| formula | case | method | remark | result |
|---|---|---|---|---|
| amorphous Ga2O3 | Ga atom (with a share of the trapped electrons; neighbours O at 1.91, 1.95 and 2.01 Å; nearest metal Ga at 2.45 Å; 1.63 Å from the defect) at an O vacancy with one H 2.5 Å away (charge -1; as H on metal; the missing O was bonded to 3 Ga; the metals nearest to the vacant site are Ga at 1.1 Å, Ga at 1.6 Å, Ga at 2.5 Å, Ga at 3.1 Å and Ga at 3.4 Å) | r²SCAN | such values missed their lab check; a learned potential made the glass; metals trap two of the electrons | ⁷¹Ga NMR quadrupolar coupling parameter C_Q -26.6 MHz; electric field gradient asymmetry parameter 0.43 |
| bare Cu2O(111) | reaction CuCl(NH3)* + H* (on O) → Cu vacancy holding 1 H + CuCl(NH3)(g) at a top Cu atom (originally bonded to 1 O), 1.24 nm² cell | r2SCAN+rVV10 | not checked against measurements; a state may be metastable; its electronic state is in doubt | energy change on desorption of the etch product 2.42 eV |
| bare amorphous HfO2 | C atom (bonded to 3 H and C) of intact adsorbed EtOH, coverage 0.84 per nm² | PBEsol ΔSCF on r2SCAN+rVV10 geometries | its lab check passed, but had no case like this; one small patch, and a learned potential made the glass; at best metastable, as a reacted form is lower | C 1s BE (vs. E_vac of the adsorbate-free surface, one-point calibration to experiment) 290.54 eV |
| amorphous Ga-Zn oxide (Ga:Zn = 1:5) | O atom (bonded to 1 Ga and 2 Zn at 1.83 to 1.94 Å), defect-free, quenched sample 5 | HSE06 on r2SCAN geometries | such values missed their lab check; a learned potential made the glass | nuclear quadrupole coupling constant C_Q of ¹⁷O 3.55 MHz |
| adsorbate-free Cu(110) | band of the antisymmetric C-H stretch of CH3 bonded to N (4 modes per cell) at the reacting site after the step SiMe3(NMe2) → SiMe3* + NMe2*, slab model with a cell area of 1.1 nm² | rev-vdW-DF2 | the product may have lower forms | ⟨d⟩ of the stretching bonds 1.107 angstrom |
| atomic Cu adsorbed on Al/Cu-terminated θ-CuAl2(101) | - | optB88-vdW//rev-vdW-DF2 | the same calculation in rev-vdW-DF2 missed its lab check | formation energy, Cu(s) reference 0.02 eV |
| underdense amorphous InGaZnO4 of density 5.24 g/cm³ | Ga atom (neighbours O at 1.81, 1.81, 1.86 and 1.88 Å; nearest metal Zn at 2.79 Å; 2.4 Å from the defect) at interstitial H (charge +1; as a hydroxyl; nearest metals Ga at 2.4 Å, In at 2.6 Å, Zn at 2.7 Å, Ga at 2.9 Å and Zn at 3.4 Å) | LAK on r2SCAN geometries | such values missed their lab check; a learned potential made the glass | ⁷¹Ga NMR quadrupolar coupling parameter C_Q 10.1 MHz; electric field gradient asymmetry parameter 0.83 |
| cleavage of adsorbed SiH3Cl to adsorbed SiH3 plus adsorbed Cl on Ru/Si-terminated CsCl-type RuSi(110) precovered to 3.1 PF3 per nm² | periodic surface cell of 0.97 square nanometres | r2SCAN+rVV10//rev-vdW-DF2 | the same calculation in rev-vdW-DF2 missed its lab check on clean surfaces' barriers; it may split as it lands; the barrier may be too high, as the path starts above the reactants' lowest state | reaction barrier measured from the adsorbed reactant 0.83 eV |